When Zn$_2$Ag (P-3m1, trigonal) is calculated with HSE06, the volume is 15.9 Å³ per atom. When Zn$_2$PtNiSr$_4$N$_2$ (I4/mmm, tetragonal) is calculated with PBEsol, the volume is 21.2 Å³ per atom.